Computed values

PBE+U run on Eu2Ag2Cd in P4/mbm finished: maximum spin magnetic moment on a single atom = 6.760 μ_B
hybrid DFT (HSE06) run on HfMoTi2O8 in Cmm2 finished: maximum spin magnetic moment on a single atom = 0.992 μ_B
DFT (r2SCAN) run on MgCoF5 in C2/c finished: maximum spin magnetic moment on a single atom = 3.240 μ_B
DFT (r2SCAN) run on VHfZrNbO8 in I-4 finished: maximum spin magnetic moment on a single atom = 1.491 μ_B
DFT (r2SCAN) run on Bi2FeNiO6 in R3 finished: maximum spin magnetic moment on a single atom = 3.950 μ_B
DFT (r2SCAN) run on FeNiO2F2 in Pc finished: maximum spin magnetic moment on a single atom = 3.680 μ_B
PBE+U run on V3InO6 in R3, (10-10)-layered antiferromagnetic order (remark: doubtful: the run may have ended in a false, metastable or unconverged electronic or spin state) finished: maximum spin magnetic moment on a single atom = 1.795 μ_B
PBE+U run on SrMnGe3O9 in P-6c2 finished: maximum spin magnetic moment on a single atom = 3.070 μ_B